With r2SCAN+U+rVV10, we obtain for potassium hexachloromolybdate(IV) (K₂MoCl₆) in No. 12 an electron effective mass along a direction 16° from [100] of 3.5 m_0, an electron mass parallel to the b-axis of 6.8 m_0 and a me* (16° from c*) of 7.8 m_0.

With r2SCAN, we obtain for La₄Cu₂Sn₅ in No. 12 a 400–700 nm absorption cross section per volume of a sphere in water in the small-particle limit of 15 μm²/μm³ and a 700–1350 nm absorption cross section per volume of a sphere in water in the small-particle limit of 4.8 μm²/μm³.

Calculations on Y₂₀Ge₁₂C in No. 10 with r2SCAN yield a ΔEf of -0.93 eV per atom.

With r2SCAN, we obtain for the 119Sn Mössbauer spectrum of Cu2SnV3(PO4)6 in P1 a Sn IS vs. CaSnO₃ or SnO₂ of -0.27 mm/s, a Sn quadrupole splitting of -0.06 mm/s, an electric field gradient Vzz at Sn of 0.61 ×10²¹ V/m² and a η of the EFG at Sn of 0.90.